At the r2SCAN + spin-orbit coupling level, FeScBC (space group P4/nmm) shows an orbital moments (spins along c, Sc) of -0.001 μB, an orbital moments (spins along c, Fe) of 0.039 μB, an orbital moments (spins along a, Sc) of -0.003 μB and an orbital moments (spins along a, Fe) of 0.055 μB. According to r2SCAN + spin-orbit coupling, FeV₁₁ (space group Immm) has an orbital moments (spins along b, Fe) of 0.030 μB and an orbital moments (spins along c, Fe) of 0.031 μB. According to r2SCAN + spin-orbit coupling, V3W2Cr (space group Cmmm) has an orbital moments (spins along a, W) of -0.004 μB and an orbital moments (spins along a, Cr) of -0.016 μB. At the r2SCAN + spin-orbit coupling level, RuCr₂Sr₆O₁₂ (space group P-1) shows an orbital moments (spins along [1 0.07 −0.57], Cr) of -0.045 μB, an orbital moments (spins along [1 0.07 −0.57], Ru) of -0.007 μB, an orbital moments (spins along [0.10 1 0.34], Cr) of -0.039 μB and an orbital moments (spins along [0.10 1 0.34], Ru) of -0.011 μB. At the r2SCAN + spin-orbit coupling level, Pd₉Mn₂Sb (space group P4/mmm) shows an orbital moments (spins along c, Mn) of 0.014 μB and an orbital moments (spins along a, Mn) of 0.014 μB. According to r2SCAN + spin-orbit coupling, FeNi2Au (space group Pmmm) has an orbital moments (spins along c, Fe) of 0.058 μB, an orbital moments (spins along b, Fe) of 0.048 μB and an orbital moments (spins along b, Ni) of 0.053 μB. At the r2SCAN + spin-orbit coupling level, VFe14Ir (space group Cmmm) shows an orbital moments (spins along b, V) of -0.017 μB, an orbital moments (spins along b, Ir) of 0.062 μB and an orbital moments (spins along a, Ir) of 0.056 μB. At the r2SCAN + spin-orbit coupling level, MoMnIr2 (space group P4/mmm) shows an orbital moments (spins along c, Mo) of 0.026 μB, an orbital moments (spins along c, Mn) of 0.044 μB, an orbital moments (spins along c, Ir) of 0.041 μB, an orbital moments (spins along [110], Mo) of 0.013 μB and an orbital moments (spins along [110], Ir) of 0.052 μB.